{"formula": "Bi3AsSe2", "sg": "C2/c", "case": "neutral Se vacancy (site 2 of 2), 36-atom cell", "xc": "DFT-HSE06", "remark": "doubtful: the cells may differ in a second way, such as a distortion that only some of them made, so their differences needn't come from the stated change", "average DOS within approximately ±0.4 eV of the Fermi level [states/eV per atom]": 0.226}
{"formula": "Ti6Bi2P", "sg": "P-62m", "case": "(10-10) surface, 18.8 Å film", "xc": "r2SCAN+D3(BJ)", "surface energy per unit area [J/m^2]": 1.55}
{"formula": "orthorhombic NbWRuCo5", "sg": "Pmm2, no. 25", "case": "neutral W_Nb, 32-atom supercell, elemental reference states", "xc": "DFT-HSE06", "remark": "doubtful: it includes the strain energy of another functional's geometry", "energy of formation [eV]": 1.06}
{"formula": "kotulskite (PdTe)", "sg": "P63/mmc", "case": "(10-10) surface, 3.6 Å film", "xc": "rev-vdW-DF2", "average DOS within approximately ±0.2 eV of the Fermi level [states/eV per atom]": 0.636}
{"formula": "tetragonal Ti2MoGe2 (101)", "sg": "P4/mbm, no. 127", "case": "thickness t = 12.3 Å", "xc": "DFT (LDA)", "work function [eV]": 3.96}
{"formula": "tetragonal La4PdPt7Ag2Ga6", "sg": "I-42m, no. 121", "xc": "PET-OMat-S (machine-learned potential)", "vt (polycrystal) [km s⁻¹]": 1.399, "elastic Debye temperature θD [K]": 173.3}
{"formula": "YGe", "sg": "Pnma", "xc": "DFT (LDA)", "average DOS within approximately ±0.2 eV of the Fermi level [states/eV per atom]": 0.473}
{"formula": "orthorhombic TaRu (110)", "sg": "Cmmm, no. 65", "case": "thickness t = 9.0 Å", "xc": "HSEsol", "remark": "doubtful: it includes the strain energy of another functional's geometry", "surface energy per unit area [J/m^2]": 2.41}
{"formula": "monoclinic ordered Ba0.25Sr0.75ZrO3", "sg": "Pm, no. 6", "case": "La_Zr (site 1 of 2), 1 out of 8", "xc": "DFT-r2SCAN", "total spin moment per cell [Bohr magnetons]": 1, "maximum site-projected spin moment [Bohr magnetons]": 0.165}
{"formula": "Sc6In2N", "sg": "Fm-3m", "case": "neutral N vacancy, 36-atom cell, from the pure elements", "xc": "optB88-vdW", "remark": "doubtful: it includes the strain energy of another functional's geometry", "energy of formation [eV]": 5.04}
{"formula": "triclinic In5Al2P7", "sg": "P1, no. 1", "case": "Cd_In (site 3 of 5), 1 out of 10", "xc": "DFT (LDA)", "calculated widest gap in the density of states around EF [eV]": 0.893, "calculated HOMO-LUMO energy gap ΔEHL [eV]": 0.000}
{"formula": "MoCr4Pt", "sg": "F-43m", "case": "Fe substituting for Cr, 1 in 16", "xc": "DFT-HSE06", "remark": "doubtful: the cell isn't fully relaxed", "ΔE_sub [eV]": 0.20}
{"formula": "triclinic ordered PtS0.4Se1.2Te0.4", "sg": "P1, no. 1", "case": "Sb_Te (site 1 of 2), 1 out of 4", "xc": "r2SCAN+D3(BJ)", "average DOS within approximately ±0.4 eV of the Fermi level [states/eV per atom]": 0.213}
{"formula": "L10 TiAl", "case": "Ru_Ti, 1 out of 16", "xc": "DFT-PBEsol", "average DOS within approximately ±0.4 eV of the Fermi level [states/eV per atom]": 0.864}
{"formula": "Sr4MgZnSb4", "sg": "Cm", "xc": "DD-PBE0", "calculated E_gap [eV]": 0.95}
{"formula": "orthorhombic Zr2CrN3 (010)", "sg": "Immm, no. 71", "case": "thickness t = 4.5 Å", "xc": "DFT-HSE06", "remark": "doubtful", "work function [eV]": 2.45}
{"formula": "ε-Ti2N", "sg": "P42/mnm", "case": "O substituting for N, 1 in 8", "xc": "DFT-r2SCAN", "a-axis length [angstrom]": 4.945, "lattice parameter c [angstrom]": 3.023, "mean distance between the dopant and its 6 nearest neighbours [angstrom]": 2.089, "change in cell volume per atom [%]": -0.076}
{"formula": "monoclinic ordered In0.5Ga0.5S0.75Te0.25", "sg": "Pm, no. 6", "case": "Mg_In (6-fold site), 1 out of 8", "xc": "DFT-r2SCAN", "ΔE_sub [eV]": -0.22}
{"formula": "tetragonal Ti2NiPtAl10", "sg": "I4/mmm, no. 139", "xc": "r2SCAN+rVV10", "average volume per atom [Å³/atom]": 15.7}
{"formula": "orthorhombic Al2BiSbO8 (010)", "sg": "Cmmm, no. 65", "case": "thickness t = 9.8 Å", "xc": "TASK", "ionization potential (IP) [eV]": 7.88}
{"formula": "Mg3La4Ge", "sg": "P4/mmm", "case": "(110) surface, 13.9 Å film", "xc": "DFT-r2SCAN", "average nearest-neighbor distance ⟨dNN⟩ [angstrom]": 3.260, "slab thickness between the outermost nuclei [angstrom]": 11.39, "separation of the closest pair of atoms [angstrom]": 2.992}
{"formula": "cubic MnCo2Zn", "sg": "Fm-3m, no. 225", "xc": "OFR2", "net spin moment [μB per atom]": 0.84}
{"formula": "rhombohedral CoPdGe4", "sg": "R-3m, no. 166", "xc": "DFT (LDA)", "average DOS within approximately ±0.4 eV of the Fermi level [states/eV per atom]": 0.413}
{"formula": "tetragonal Ag2CuAl", "sg": "P4mm, no. 99", "case": "Ga_Al, 1 out of 8", "xc": "PET-OMAD-S (machine-learned potential)", "remark": "doubtful: it relaxed to a cell whose proportions differ from the given one's by over 8%", "ΔE_sub [eV]": 0.29}